Tb2FeCo3 (R-3m), (10-14) surface, slab: large | r²SCAN | adsorption energy of F by r2SCAN -2.831 eV
As1 In3 Te3 (010) (No. 8) | r²SCAN+rVV10 | ionization energy 5.07 eV
LaFe4Al8 (I4/mmm) | r²SCAN | elongation of the equilibrium shape 1.01 | flatness of the equilibrium shape 1 | share of the equilibrium shape on its main form of face 28 % | mean surface energy of the equilibrium shape 1.642 J/m² | formation energy of a 5 nm particle -0.140 eV per atom | sphericity of the equilibrium shape 0.96
Fe2Pd6Cu (Fmmm) | r²SCAN | volume 14.1 Å³ per atom
BiOS (Cmce) | HSE | theoretical least direct gap 1.42 eV | theoretical band gap with spin-orbit coupling 0.46 eV
Ba3 Ga4 O9 (No. 2) | r²SCAN | elongation of the equilibrium shape 1.12 | flatness of the equilibrium shape 1.2 | share of the equilibrium shape on its main form of face 18 % | mean surface energy of the equilibrium shape 0.84 J/m² | formation energy of a 5 nm particle -2.414 eV per atom | sphericity of the equilibrium shape 0.922
wurtzite-derived Mg2PN3 | a calculation of effective masses (r²SCAN on HSE06's structure, without spin-orbit coupling) | distance from the electrons' edge to the other spin's 0.00 eV | electrons' distance to the next band at their edge 0.85 eV | holes' least distance to the next band, among the states near their edge 0.00 eV | hole mass in the lightest direction 0.84 mₑ | hole mass in the heaviest direction 1.94 mₑ | distance from the holes' edge to the other spin's 0.00 eV
Cr1 Mn1 Zr1 (010) (No. 6) | RPA, on RPBE's structures (remark: relaxed again to a volume 9% smaller than its try's) | adsorption energy of CO in the RPA -2.65 eV
Ba4 O10 Ru3 (No. 64) | r²SCAN | shear modulus 49 GPa | Young's modulus 127 GPa
rutile TiO2 (P42/mnm), Fe on Ti's site | the study of a defect (r²SCAN, against HSE06's band edges) | defect's formation energy in mid-gap, under the growth that favours it 0.47 eV
chalcopyrite CdSnP2 (I-42d), (116) surface | r²SCAN+rVV10 | surface energy 0.87 J/m²
Al1 Ga1 Mg1 O4 (No. 91), Li_Mg | r²SCAN, against HSE06's band edges | defect's acceptor level, above the valence-band top 1.73 eV | defect's deepest level, from the nearer band edge 1.73 eV